First-principles data

Q: What does DFT (PBEsol) give for a (110) slab of tetragonal TaAl in I4₁/amd (11.1 Å slab)?
A: The work function Φ is 4.13 eV.

Q: What does r2SCAN meta-GGA give for the (11-20) surface of Ta7Mo in R-3m (9.2 Å film)?
A: The work function Φ is 4.81 eV.

Task: estimate the r2SCAN+D3(BJ)-ATM result for a (001) slab of orthorhombic MgY₂ in Cmcm (5.4 Å slab).
Answer: work function Φ 3.28 eV

Task: estimate the r2SCAN+rVV10 result for a (001) slab of orthorhombic PdAu₂Al₆ in Immm (12.6 Å slab).
Answer: work function Φ 4.63 eV